{"compound": "tetragonal Sc2NbSi2", "space_group": "P4/mbm", "method": "r²SCAN+SOC", "computed band gap [eV]": 0.00}
{"compound": "PbSnTe2", "system": "(11-20)-oriented film, ~9 Å thick ({110} of the parent cubic lattice), outermost Te replaced by S", "method": "HISS", "computed band gap [eV]": 1.28}
{"compound": "tetragonal Ti4FeZn", "space_group": "P4/mmm", "system": "(101) facet, t_film = 11.3 Å", "method": "hybrid DFT (HSE06)", "computed band gap [eV]": 0.00}
{"compound": "hexagonal Hf4C2SiGe", "space_group": "P-6m2", "system": "(11-20) facet, t_film = 4.9 Å", "method": "DFT-PBEsol", "computed band gap [eV]": 0.00}